{"formula": "nickel manganese fluoride (Ni3Mn4F14)", "sg": "C2/m", "xc": "r2SCAN+U", "D_calc [g/cm3]": 4.37}
{"formula": "Tb-Ni-Al compound Tb3NiAl5", "sg": "P-62m", "xc": "r²SCAN", "cell volume per atom [Å³/atom]": 20.5}